Calculated properties

## iridium monosilicide (Pnma, no. 62), Ru diffusion by exchange with a vacancy, on Ir's site, paired with a vacancy of Ir, axes b < a < c
r2SCAN meta-GGA results
remark: this method missed its lab check; an upper bound
activation energy of diffusion at a fixed vacancy concentration: 2.87 eV